First-principles data

Formula, Space group, Theory, Result
EuAg₁₂Cd₁₁Ga₁₂Te₃₆, "Cm, #8", r2SCAN+rVV10, volume 32.0 Å³/atom
Os₃Ir₂ZnSi₄, "R3̄m, #166", r²SCAN, density 14.64 g/cm³; energy above competing phases 85 meV/atom; cohesive energy 6.21 eV/atom; states at Fermi level 0.11 per eV per atom